Compound  Space group  Case  Theory  Remark  Result
columbium (Nb)  Fddd  +1.5% biaxial strain in the (010) plane  WC  -  DOS within ~0.2 eV of EF 1.104 states/eV per atom; average Fermi velocity 5.513 10⁵ m/s
In₂Al₃N₃P₂  R3m  on the lattice of Ga2Al3N3P2  r²SCAN+SOC  -  DOS within ~0.2 eV of EF 0.091 states/eV per atom
W3IrPt2  P4/mmm  on the lattice of Nb3IrPt2  OFR2  -  DOS within ~0.2 eV of EF 0.723 states/eV per atom
Hf2W3  R-3m  on the lattice of Ti2W3  DFT (LDA)  -  DOS within ~0.2 eV of EF 0.763 states/eV per atom
La₂PtAu  R3m  -  DFT-HSE06  -  DOS within ~0.2 eV of EF 0.499 states/eV per atom; average Fermi velocity 4.019 10⁵ m/s
LaNi2Ga  P63/mmc  -  DFT-r2SCAN  -  DOS within ~0.2 eV of EF 0.692 states/eV per atom
Zr₄P₂Se₃S  Pm  -1.5% uniaxial strain along [100]  MS-B86bl  doubtful  DOS within ~0.2 eV of EF 0.331 states/eV per atom
Rh₂Cu₃  R3̄m  -  DFT-PBEsol  -  DOS within ~0.2 eV of EF 0.850 states/eV per atom; shear modulus (VRH average) 93.79 GPa; VRH Young's modulus 245.0 GPa; elastic constant C11 379.6 GPa; elastic constant C12 145.2 GPa; elastic constant C13 125.1 GPa
Au₂AgIn  P4/mmm  -  DFT-HSE06  -  DOS within ~0.2 eV of EF 0.233 states/eV per atom; average Fermi velocity 14.49 10⁵ m/s
Au₂AgZn  P4mm  -  AM05  -  DOS within ~0.2 eV of EF 0.264 states/eV per atom; average Fermi velocity 11.49 10⁵ m/s
Hf₃Pt₂  P3̄m1  -  rev-vdW-DF2  -  DOS within ~0.2 eV of EF 0.930 states/eV per atom
TiAgGa₂  P4/mmm  -  optB86b-vdW  -  DOS within ~0.2 eV of EF 0.455 states/eV per atom; average Fermi velocity 4.733 10⁵ m/s
ZrVSe₂Te₂  P2/m  -  r²SCAN+rVV10  -  DOS within ~0.2 eV of EF 0.333 states/eV per atom; near-EF spin polarization 51.95 %; largest local spin magnetic moment μ_spin 1.706 μB
Co₂ZnGe₂  P3̄m1  -  DFT-r2SCAN  -  DOS within ~0.2 eV of EF 0.607 states/eV per atom
ZrCuSn  P63mc  +1.5% biaxial strain in the (0001) plane, other dimensions held  DFT-PBEsol  -  DOS within ~0.2 eV of EF 0.371 states/eV per atom; strain-induced change in total energy 7.396 meV atom⁻¹; mean in-plane stress σ∥ (positive = tensile) 4.242 GPa
CaLaPtCu  P3m1  -  r²SCAN+SOC  -  DOS within ~0.2 eV of EF 0.552 states/eV per atom; average Fermi velocity 3.590 10⁵ m/s
η-AuSn₄  Ccce  +1.6% uniaxial strain along [100]  rVV10  -  DOS within ~0.2 eV of EF 0.469 states/eV per atom
Si₂CGe  P3m1  +1.6% biaxial strain in the (0001) plane  r²SCAN+SOC  -  DOS within ~0.2 eV of EF 0.159 states/eV per atom; average Fermi velocity 4.114 10⁵ m/s; strain-induced change in total energy 5.540 meV atom⁻¹; mean in-plane stress σ∥ (positive = tensile) 3.652 GPa
MnGa  P2₁3  at 5 GPa  DFT-HSE06  -  DOS within ~0.2 eV of EF 0.619 states/eV per atom; near-EF spin polarization -47.90 %; largest local spin magnetic moment μ_spin 3.855 μB
cobalt monosilicide (CoSi)  Pnma  -  SG4  -  DOS within ~0.2 eV of EF 0.608 states/eV per atom
SrPdAg₄  F4̄3m  -  r²SCAN+SOC  -  DOS within ~0.2 eV of EF 0.228 states/eV per atom
SnCd₄Se₂Te₃  R3m  -  DFT-PBEsol  -  DOS within ~0.2 eV of EF 0.139 states/eV per atom
Ba2Ir2AgRhB4  C222  -  r²SCAN+rVV10  -  DOS within ~0.2 eV of EF 0.368 states/eV per atom
Ti₆GaSb  Pm3̄  -  DFT-r2SCAN  -  DOS within ~0.2 eV of EF 1.405 states/eV per atom
PtCu2  P-3m1  -  DFT-r2SCAN  -  DOS within ~0.2 eV of EF 0.335 states/eV per atom; average Fermi velocity 8.806 10⁵ m/s
zeta′-Au₅Sn  -  -  HSE12  -  DOS within ~0.2 eV of EF 0.202 states/eV per atom
VMoSi₄  C2/m  -  DFT-HSE06  -  DOS within ~0.2 eV of EF 0.279 states/eV per atom; shear modulus (VRH average) 164.0 GPa; VRH Young's modulus 390.9 GPa; Poisson's ratio (Hill) 0.192; isotropic aggregate VP 8.776 km/s; speed of sound (shear waves, polycrystal) 5.420 km/s
SrLaAg₂Pb₂  P3̄m1  -  DFT-PBEsol  -  DOS within ~0.2 eV of EF 0.440 states/eV per atom; shear modulus (VRH average) 26.54 GPa; VRH Young's modulus 66.50 GPa; elastic constant C11 105.0 GPa; elastic constant C12 28.94 GPa; elastic constant C13 27.45 GPa
WMoPt₄  P4/mmm  -  DFT-r2SCAN  -  DOS within ~0.2 eV of EF 0.665 states/eV per atom
Ag₃GeS₄  I4̄2m  -  rev-vdW-DF2  -  DOS within ~0.2 eV of EF 0.731 states/eV per atom
Ti₃Cu₄Sn₂  P6̄2m  -  r²SCAN+SOC  -  DOS within ~0.2 eV of EF 0.535 states/eV per atom
LuHfZr₂N  P4/mmm  -  DFT-HSE06  -  DOS within ~0.2 eV of EF 0.726 states/eV per atom